Calculated properties

* ordered Ge$_{2.5}$Si$_{1.5}$C$_{3}$ (Cm): PET-OMat-S (machine-learned potential) (remark: without LO-TO splitting) highest Γ-point phonon frequency 896 1/cm
* CdBr$_{2}$, sheet, ΔL/L$_{0}$ = +2% along the in-plane direction orthogonal to a shortest lattice vector, other dimensions clamped: LDA (remark: without LO-TO splitting) highest Γ-point phonon frequency 184 1/cm
* MnIr$_{2}$Sn$_{4}$ (R$\bar{3}$m): MACE-MPA-0 (machine-learned potential) (remark: not the ground state; without LO-TO splitting) highest Γ-point phonon frequency 159 1/cm
* Sc$_{2}$InGa$_{2}$N$_{5}$ (I4mm): PET-OMAD-S (machine-learned potential) (remark: without LO-TO splitting) highest Γ-point phonon frequency 698 1/cm
* Y2Ni3 (Cmce): HSE06 (remark: without LO-TO splitting) highest Γ-point phonon frequency 262 1/cm
* CsCrSb$_{2}$S$_{7}$ (C2): SevenNet-l3i5 (machine-learned potential) (remark: without LO-TO splitting) highest Γ-point phonon frequency 378 1/cm
* HgBr2 (Cmc21), at 4.5 GPa: optB88-vdW (remark: without LO-TO splitting) highest Γ-point phonon frequency 186 1/cm
* Ni$_{4}$Ag$_{3}$ (I4/mmm): EAM (force field) (remark: without LO-TO splitting) highest Γ-point phonon frequency 244 1/cm
* In8Ga3 (C2/m): PET-OMAD-S (machine-learned potential) (remark: doubtful: it relaxed to a cell whose proportions differ from the given one's by over 8%; without LO-TO splitting) highest Γ-point phonon frequency 120 1/cm
* BaSr$_{2}$PdO$_{5}$ (Immm): PET-MAD-S 1.6 (machine-learned potential) (remark: without LO-TO splitting) highest Γ-point phonon frequency 617 1/cm
* AlGeS$_{3}$ (P$\bar{3}$1m): rev-vdW-DF2 (remark: without LO-TO splitting) highest Γ-point phonon frequency 396 1/cm
* PbHg2ZnSe4 (Pm): SevenNet-l3i5 (machine-learned potential) (remark: without LO-TO splitting) highest Γ-point phonon frequency 182 1/cm
* MoCo$_{2}$Ni (P4/mmm): PET-OMat-S (machine-learned potential) (remark: without LO-TO splitting) highest Γ-point phonon frequency 239 1/cm
* anatase-type SnO2 (I41/amd): PBEsol (remark: without LO-TO splitting) highest Γ-point phonon frequency 722 1/cm; vs experiment: SnO2 (rutile, P42/mnm): highest zone-centre phonon = 782 cm⁻¹ (single crystal, B2g, Raman active)
* Cr$_{3}$FeS$_{4}$ (I$\bar{4}$2m): PBEsol (remark: doubtful; without LO-TO splitting) highest Γ-point phonon frequency 374 1/cm
* YHfN$_{2}$ (R$\bar{3}$m): PET-OMat-S (machine-learned potential) (remark: without LO-TO splitting) highest Γ-point phonon frequency 535 1/cm